[harmonic transition-state theory on optB88-vdW//rev-vdW-DF2] reaction Rh(EtCp)(cod)* → Rh(cyclo[C(CHCH3)CHCHCHCH])(cod)* + H* on Rh(211) precovered with 7.9 O per nm², 1.78 nm² cell, cod: 1,5-cyclooctadiene (remark: the same calculation in rev-vdW-DF2 missed its lab check on clean surfaces' barriers; the barrier may be too high, as the path starts above the reactants' lowest state; the surface itself rearranges; the layer rearranges into a higher form than its reference, and a lower one may exist; any barrier to entering the layer is left out; may be too fast, as any rise to the separated fragments isn't counted): log10 of the reactive uptake coefficient at 300 °C, excluding site blocking by the layer = -2.4
[harmonic transition-state theory on optB88-vdW//rev-vdW-DF2] Mo(CH2CHCH2)4* → Mo(CH2CHCH2)3* + CH2CHCH2* on Mo(110) with 2.9 CH2CHCH2/nm² preadsorbed, in-plane cell area 1.75 nm² (remark: the same calculation in rev-vdW-DF2 missed its lab check on clean surfaces' barriers; the layer rearranges into a higher form than its reference, and a lower one may exist; the search may have missed a lower arrangement of the layer; any barrier to entering the layer is left out; no saddle, and the path may rise further; may be too fast, as any rise to the separated fragments isn't counted): log10 of the reactive uptake coefficient at 300 °C, excluding site blocking by the layer = 0.0